{"compound": "rhombohedral SbB4P5", "space_group": "R3m", "method": "DFT-PBEsol", "electronic density of states near the Fermi level (within about 0.2 eV) [states/eV per atom]": 0.099}
{"compound": "tetragonal La2Pd2In", "space_group": "P4/mbm", "method": "r2SCAN+SOC", "electronic density of states near the Fermi level (within about 0.2 eV) [states/eV per atom]": 0.533}
{"compound": "B2 IrAl", "space_group": "Pm-3m", "system": "+3% axial strain along [110] at fixed cross-section", "method": "DFT-PBEsol", "remark": "doubtful", "electronic density of states near the Fermi level (within about 0.2 eV) [states/eV per atom]": 0.388, "avg. Fermi velocity vF [10⁵ m/s]": 3.721}
{"compound": "orthorhombic CoPtO3", "space_group": "Cmmm", "method": "DFT-r2SCAN", "electronic density of states near the Fermi level (within about 0.2 eV) [states/eV per atom]": 0.292, "spin polarization ratio near the Fermi energy [%]": -86.84, "largest local spin magnetic moment μ_spin [Bohr magnetons]": 2.696}
{"compound": "V8CrMo", "space_group": "C2/m", "method": "DFT-r2SCAN", "electronic density of states near the Fermi level (within about 0.2 eV) [states/eV per atom]": 1.349}
{"compound": "MgTi2TaO6", "space_group": "R3", "system": "+1.6% biaxial strain in the (0001) plane", "method": "DFT-PBEsol", "remark": "doubtful: the average over energy may be far from the value at the Fermi level itself, and can even change the other way", "electronic density of states near the Fermi level (within about 0.2 eV) [states/eV per atom]": 0.453}
{"compound": "tetragonal LuLi4", "space_group": "I4/m", "method": "DFT-r2SCAN", "electronic density of states near the Fermi level (within about 0.2 eV) [states/eV per atom]": 0.584, "Voigt–Reuss–Hill shear modulus [GPa]": 9.95, "polycrystalline Young's modulus (Hill) [GPa]": 25.59, "C11 [GPa]": 34.54, "C12 [GPa]": 8.34, "C13 [GPa]": 15.78}
{"compound": "TiGa2", "space_group": "Cmmm", "method": "DFT-PBEsol", "electronic density of states near the Fermi level (within about 0.2 eV) [states/eV per atom]": 0.401}
{"compound": "cubic Hf2CrMn", "space_group": "Fm-3m", "system": "uniaxially strained by -3% along [111]", "method": "DFT-HSE06", "electronic density of states near the Fermi level (within about 0.2 eV) [states/eV per atom]": 0.291, "spin polarization ratio near the Fermi energy [%]": -66.16, "largest local spin magnetic moment μ_spin [Bohr magnetons]": 3.168}
{"compound": "AlLiF6", "space_group": "R-3", "system": "on the lattice of AlAgF6", "method": "WC", "remark": "doubtful: a missing or small moment may come from starting with too little spin, or none", "electronic density of states near the Fermi level (within about 0.2 eV) [states/eV per atom]": 1.169}
{"compound": "tetragonal MnNiGa4", "space_group": "P4/mmm", "system": "cell parameters taken from MnNiSi4", "method": "WC", "electronic density of states near the Fermi level (within about 0.2 eV) [states/eV per atom]": 0.401, "spin polarization ratio near the Fermi energy [%]": -14.17, "largest local spin magnetic moment μ_spin [Bohr magnetons]": 1.959}
{"compound": "tetragonal Sc5Ag4Sn", "space_group": "P4/mmm", "method": "MS2", "electronic density of states near the Fermi level (within about 0.2 eV) [states/eV per atom]": 0.793}